formula & space group & case & functional & remark & mean electron mass [m_e] & lab value \\
\hline
monoclinic C2H4N2O2 & No. 14 & - & LAK & - & 1.20 & - \\
TiSnPtS6 & P3m1 & - & LDA & doubtful: the gap is so narrow that the bands may be inverted & 0.83 & - \\
monoclinic TaCsAs2O8 & No. 12 & +1% biaxial strain in the (010) plane & r²SCAN & - & 1.03 & - \\
monoclinic Sr12Si3GeO4 & No. 6 & +1.5% uniaxial strain along [001] & GGA-PBEsol & - & 0.13 & - \\
Pb2Zn5S5Se2 & R3m & on the lattice of Cd2Zn5S5Se2 & GGA-PBEsol & - & 0.55 & - \\
hexagonal BP (boron phosphide) & No. 194 & +0.75% biaxial strain in the (0001) plane & LDA & - & 0.45 & unstrained BP (zincblende, F-43m): electron mass 0.67 m_e (300 K) \\
1:2 ordered perovskite barium magnesium tantalate & - & at 6 GPa & r²SCAN & - & 0.70 & - \\
triclinic C8H9NOS & No. 2 & at 1.5 GPa & HISS & doubtful & 3.19 & - \\
cubic LiCs2NF6 & No. 225 & at 3 GPa & GLLB-SC & - & 2.62 & - \\
Sr3Y2MoO9 & P-3m1 & on the lattice of Ba3Y2MoO9 & r²SCAN & - & 0.93 & - \\
CdS & R-3m & - & TASK & - & 0.22 & CdS (phase not stated): electron mass 0.21 m_e (averaged effective mass) \\
tetragonal CdKRbO2 & No. 107 & - & PBEsol+D3(BJ) & - & 0.66 & - \\